Simulation summary

compound  space group  case  method  result
CoPTe  Pmn2$_{1}$, No. 31  -  PBEsol  lowest q = 0 optical phonon frequency ν$_{opt}$ (minus sign if imaginary) 122.8 1/cm
MgYAl$_{4}$ (100) surface  Immm, No. 71  11.2 Å film  r²SCAN  calculated band-gap energy 0.00 eV